Calculated properties

formula & system & functional & remark & effective electron correlation energy, U_eff, of the defect in charge state +1 [eV] \\
\hline
interstitial O near the interface of SiO2 on the polar faces of 4H-SiC & 0.6 Å into the amorphous SiO2 from interface 2, the C face, (000-1), of 4H-SiC against SiO2, bonded to 1 C + 2 Si at charge +2, bonded to 2 Si at charge -2 & HSE06 & one site in one model; its depth differs with its charge; this method missed its lab check & -1.50 \\